1. isolated Co atom adsorbed on the basal plane of single-layer 1T-PtS2: GGA-PBEsol (remark: the same calculation in r2SCAN+rVV10 missed its lab check on metal adatoms) adatom binding energy relative to the free atom (negative = bound) -3.361 eV
2. isolated Ag adatom on W(211): GGA-PBEsol (remark: the same calculation in r2SCAN+rVV10 missed its lab check on metal adatoms) adatom binding energy relative to the free atom (negative = bound) -3.465 eV
3. single Os atom adsorbed on clean InP(110): r2SCAN+rVV10 (remark: this method missed its lab check on metal adatoms; a lower site may have been missed; the adatom is metastable, as it's lower once it enters or rearranges the surface) adatom binding energy relative to the free atom (negative = bound) -3.944 eV
4. single Pb adatom on TiN(111) with 1 ML of O occupying the sites of the next N layer: rev-vdW-DF2 (remark: the same calculation in r2SCAN+rVV10 missed its lab check on metal adatoms; an idealized termination) adatom binding energy relative to the free atom (negative = bound) -2.887 eV
5. a single Nb adatom on Mo(211): RPBE (remark: the same calculation in r2SCAN+rVV10 missed its lab check on metal adatoms) adatom binding energy relative to the free atom (negative = bound) -6.048 eV
6. isolated Na adatom on Cu(111): RPBE (remark: the same calculation in r2SCAN+rVV10 missed its lab check on metal adatoms) adatom binding energy relative to the free atom (negative = bound) -1.809 eV
7. Mo/Pt(111) (single adatom, 3% biaxial tensile strain): GGA-PBEsol (remark: the same calculation in r2SCAN+rVV10 missed its lab check on metal adatoms) adatom binding energy relative to the free atom (negative = bound) -6.149 eV
8. a single V adatom on θ-TaN(0001), with a full layer of NH in the places of the next N: RPBE (remark: the same calculation in r2SCAN+rVV10 missed its lab check on metal adatoms; an idealized termination) adatom binding energy relative to the free atom (negative = bound) -3.585 eV
9. Ir/Ag(111) (single adatom, 1.5% biaxial tensile strain): RPBE (remark: the same calculation in r2SCAN+rVV10 missed its lab check on metal adatoms; functionals disagree on its spin) adatom binding energy relative to the free atom (negative = bound) -2.675 eV
10. isolated Au adatom on Re(0001): r2SCAN+rVV10 (remark: this method missed its lab check on metal adatoms) adatom binding energy relative to the free atom (negative = bound) -3.928 eV
11. lone Ag adatom on biaxially stretched graphene (1.5% tensile strain): GGA-PBEsol (remark: the same calculation in r2SCAN+rVV10 missed its lab check on metal adatoms) adatom binding energy relative to the free atom (negative = bound) -0.124 eV
12. isolated Ag atom adsorbed on the basal plane of single-layer 1T-HfS2: GGA-PBEsol (remark: the same calculation in r2SCAN+rVV10 missed its lab check on metal adatoms) adatom binding energy relative to the free atom (negative = bound) -1.703 eV
13. a single Cu adatom on monolayer WSe2 under 1.5% of biaxial tension: rev-vdW-DF2 (remark: the same calculation in r2SCAN+rVV10 missed its lab check on metal adatoms) adatom binding energy relative to the free atom (negative = bound) -1.046 eV
14. single W atom adsorbed on clean NiAl(110): rev-vdW-DF2 (remark: the same calculation in r2SCAN+rVV10 missed its lab check on metal adatoms) adatom binding energy relative to the free atom (negative = bound) -4.803 eV
15. single Na_ad on Si(111) with all top-layer Si atoms singly H-terminated: HSE06+D3(BJ)//r2SCAN+rVV10 (remark: the same calculation in r2SCAN+rVV10 missed its lab check on metal adatoms; the program warned about an electronic state) adatom binding energy relative to the free atom (negative = bound) -0.925 eV
16. single iron adatom on the bare NiSi(010) surface indexed in the Pnma setting with b as the smallest lattice parameter: rev-vdW-DF2 (remark: the same calculation in r2SCAN+rVV10 missed its lab check on metal adatoms; probably depends on the cell's size; functionals disagree on its spin; the thin slab distorts; the surface is metastable, as it has a lower form) adatom binding energy relative to the free atom (negative = bound) -4.938 eV
17. single Ag adatom on bare rutile TiO2(110): rev-vdW-DF2 (remark: the same calculation in r2SCAN+rVV10 missed its lab check on metal adatoms; depends on the slab's thickness) adatom binding energy relative to the free atom (negative = bound) -0.828 eV
18. isolated Y adatom on Ru(0001): RPBE (remark: the same calculation in r2SCAN+rVV10 missed its lab check on metal adatoms) adatom binding energy relative to the free atom (negative = bound) -5.282 eV
19. isolated Mg adatom on Ti(0001): GGA-PBEsol (remark: the same calculation in r2SCAN+rVV10 missed its lab check on metal adatoms; the program warned about an electronic state) adatom binding energy relative to the free atom (negative = bound) -2.166 eV
20. isolated Cu atom adsorbed on the basal plane of single-layer 1T-ZrS2: r2SCAN+rVV10 (remark: this method missed its lab check on metal adatoms; may depend on the cell and k-mesh) adatom binding energy relative to the free atom (negative = bound) -3.283 eV
21. isolated Ag adatom on Nb(110): RPBE (remark: the same calculation in r2SCAN+rVV10 missed its lab check on metal adatoms) adatom binding energy relative to the free atom (negative = bound) -2.361 eV
22. isolated Co adatom on Ta(100): r2SCAN+rVV10 (remark: this method missed its lab check on metal adatoms) adatom binding energy relative to the free atom (negative = bound) -5.033 eV
23. single H atom adsorbed on clean InAs(110): rev-vdW-DF2 (remark: not checked against measurements) adatom binding energy relative to the free atom (negative = bound) -1.908 eV
24. a single Ga adatom on bare β-Mo2N(001): RPBE (remark: the same calculation in r2SCAN+rVV10 missed its lab check on metal adatoms) adatom binding energy relative to the free atom (negative = bound) -2.747 eV